Calculated properties

We ran DFT (PBEsol) on BaVSnF6 (P1) and found that its calculated largest E$_g$ near the Fermi energy is 0.527 eV and its calculated energy separation between the highest filled and lowest empty states is 0.527 eV. We ran rVV10 on Nb3Te5Se (Cm) and found that its electronic density of states near the Fermi level (within about 0.4 eV) is 0.818 states/eV per atom and its ΔE$_{mix}$ vs. R3m NbSe$_2$ and R3m NbTe$_2$ is 5.914 meV atom⁻¹. We ran HSE06 hybrid DFT on the (001) facet of YRh$_4$Ge$_2$ (yttrium rhodium germanide) (P4$_2$/mnm) (9.6 Å film) and found that its electronic density of states near the Fermi level (within about 0.2 eV) is 0.669 states/eV per atom. When the (100) facet of Pb$_3$CdS$_4$ (lead cadmium sulfide) (Imm2) (10.1 Å film) is calculated with r2SCAN meta-GGA, the CBM depth below vacuum is 4.09 eV. When Sr6TiMnSn2O14 (Amm2) is calculated with PBEsol+DMFT, the maximum long-time d-shell magnetic moment in the paramagnetic phase is 2.970 μ_B and the largest unscreened (instantaneous) d-shell local moment is 3.174 μ_B. When an aluminum atom occupying a cobalt lattice site (AlCo) in cubic Laves phase TiCo$_2$ (1 in 16) is calculated with OFR2 (remark: doubtful: it includes the strain energy of another functional's geometry), the energy of substitution is -0.53 eV. We ran r2SCAN meta-GGA on a neutral hydrogen interstitial (H$_{i}$) in RbCrCl$_3$ (rubidium chromium chloride) (C2/c) (40-atom cell) (remark: not the ground state) and found that its net μ$_{spin}$ per cell is 31 μ_B and its maximum spin magnetic moment on a single atom is 3.578 μ_B. We ran MS-PBEl on Sn$_2$PtS$_4$Se$_2$ (Cm) and found that its electron effective mass is 0.84 m₀.